Calculated properties

crystal & symmetry & case & theory & remark & result \\
\hline
wurtzite BeO & P63mc & interstitial Mo & DFT-r2SCAN & the spin is unsure; a lower state may be missing; the guest may have taken a host atom's site & N_unpaired (q = +5) 1; N_unpaired (q = +4) 2; local magnetic moment on the Mo atom in charge state +5, within its PAW sphere 0.85 Bohr magnetons; local magnetic moment on the Mo atom in charge state +4, within its PAW sphere 1.59 Bohr magnetons \\
w-aluminum nitride & - & B in an interstitial position & DFT-r2SCAN & the spin is unsure; a lower state may be missing & N_unpaired (q = +3) 0.0; N_unpaired (q = +2) 1; N_unpaired (q = +1) 0.0; N_unpaired (q = 0) 1; N_unpaired (q = -1) 2; N_unpaired (q = -2) 1 \\
In3AlAs4 & P-43m & interstitial Ti, an ordered alloy & r2SCAN+rVV10 & the spin is unsure; a lower state may be missing & N_unpaired (q = +4) 0.0; N_unpaired (q = +3) 1; N_unpaired (q = +2) 2; N_unpaired (q = +1) 3; local magnetic moment on the Ti atom in charge state +3, within its PAW sphere 0.86 Bohr magnetons; local magnetic moment on the Ti atom in charge state +2, within its PAW sphere 1.33 Bohr magnetons \\
anatase titanium dioxide & - & Ni in an interstitial position & DFT-r2SCAN & a lower state may be missing & N_unpaired (q = +4) 2; N_unpaired (q = +3) 1; N_unpaired (q = +1) 1; local magnetic moment on the Ni atom in charge state +4, within its PAW sphere 1.08 Bohr magnetons; local magnetic moment on the Ni atom in charge state +3, within its PAW sphere 0.81 Bohr magnetons; local magnetic moment on the Ni atom in charge state +1, within its PAW sphere 0.88 Bohr magnetons \\
tetragonal perovskite barium titanate & - & substitutional Ru on the Ti site & DFT-r2SCAN & the perfect host is probably unstable at 0 K; the spin is unsure & N_unpaired (q = -2) 0.0; local magnetic moment on the Ru atom in charge state +3, within its PAW sphere 0.66 Bohr magnetons; local magnetic moment on the Ru atom in charge state +2, within its PAW sphere 1.28 Bohr magnetons; local magnetic moment on the Ru atom in charge state +1, within its PAW sphere 1.94 Bohr magnetons; local magnetic moment on the Ru atom in charge state 0, within its PAW sphere 1.42 Bohr magnetons; local magnetic moment on the Ru atom in charge state -1, within its PAW sphere 0.78 Bohr magnetons \\
4H-silicon carbide & P63mc & substitutional Ag on the C site, Wyckoff 2b site, 4-fold coordinated by Si, mean neighbour distance 1.88 Å & DFT-r2SCAN & a lower state may be missing; the spin is unsure & N_unpaired (q = 0) 1 \\
sinoite (disilicon dinitride oxide) & - & substitutional W on the Si site & DFT-r2SCAN & the spin is unsure & N_unpaired (q = +2) 0.0; N_unpaired (q = +1) 1; N_unpaired (q = 0) 2; N_unpaired (q = -1) 1; local magnetic moment on the W atom in charge state +1, within its PAW sphere 0.81 Bohr magnetons; local magnetic moment on the W atom in charge state 0, within its PAW sphere 1.62 Bohr magnetons \\
rhombohedral indium gallium zinc oxide & R3m & substitutional Cr on the Ga site & DFT-r2SCAN & - & N_unpaired (q = +3) 0.0; N_unpaired (q = +2) 1; N_unpaired (q = +1) 2; N_unpaired (q = 0) 3; local magnetic moment on the Cr atom in charge state +2, within its PAW sphere 1.08 Bohr magnetons; local magnetic moment on the Cr atom in charge state +1, within its PAW sphere 1.83 Bohr magnetons \\
zinc-blende boron phosphide & F-43m & substitutional Y on the B site & DFT-r2SCAN & - & N_unpaired (q = +2) 0.0; N_unpaired (q = +1) 1; N_unpaired (q = 0) 0.0; local magnetic moment on the Y atom in charge state +1, within its PAW sphere 0.05 Bohr magnetons \\
Ta3N5 & Cmcm & Ga on Ta's site, on the 8f site with 6 N neighbours at a mean 2.09 Å & DFT-r2SCAN & - & N_unpaired (q = +1) 1; N_unpaired (q = -2) 0.0 \\
zinc-blende GaSb & F-43m & Ti on Ga's site & r2SCAN+rVV10 & the spin is unsure & N_unpaired (q = +1) 0.0; N_unpaired (q = 0) 1; N_unpaired (q = -1) 2; local magnetic moment on the Ti atom in charge state 0, within its PAW sphere 0.93 Bohr magnetons; local magnetic moment on the Ti atom in charge state -1, within its PAW sphere 1.43 Bohr magnetons \\
cubic diamond (carbon) & - & substitutional Sc atom & DFT-r2SCAN & - & N_unpaired (q = +2) 1; N_unpaired (q = +1) 0.0; N_unpaired (q = 0) 1; N_unpaired (q = -1) 0.0; local magnetic moment on the Sc atom in charge state +2, within its PAW sphere 0.25 Bohr magnetons; local magnetic moment on the Sc atom in charge state 0, within its PAW sphere 0.25 Bohr magnetons \\